DFT results

B2 AuY (100) surface (space group #221), a half layer of Au termination above Y by r2SCAN meta-GGA => tensile surface stress averaged over directions 0.4 N/m
BiGa₄As₃ (010) surface (space group #38), a half layer of As termination above Ga by r²SCAN+rVV10 => tensile surface stress averaged over directions 0.8 N/m
Tb4Bi3 (space group I-43d), (100) surface, ending in half a plane of Bi over 2 Tb by r²SCAN+rVV10 => tensile surface stress averaged over directions 0.5 N/m
Sc₃Se (100) surface (space group #63), Sc₃Se termination above Sc₃Se by r2SCAN meta-GGA => tensile surface stress averaged over directions 1.6 N/m